Simulation summary

Al5Sb3Te3 (space group Pmm2, No. 25) / r2SCAN meta-GGA / calculated energy gap 1.2 eV
SrCa4(PO4)3F (space group P63) / r2SCAN meta-GGA / calculated energy gap 6.4 eV
NaB3S5 (space group P1, No. 1) / r²SCAN+rVV10 / calculated energy gap 2.8 eV
K2HgSiTe4 (space group I-42m) / GW (G0W0 from r²SCAN) / calculated energy gap 1.8 eV
SrCd2As2 (space group P-3m1) / HSE06 hybrid DFT / calculated energy gap 0.9 eV
cotunnite-type CaH2 (space group Pnma, No. 62) / HSE06 hybrid DFT / calculated energy gap 4.0 eV
CuSbS (space group Pnma) / HSE06 hybrid DFT / calculated energy gap 0.7 eV
AgZnInTe3 (space group Cm) / HSE06 hybrid DFT / calculated energy gap 1.0 eV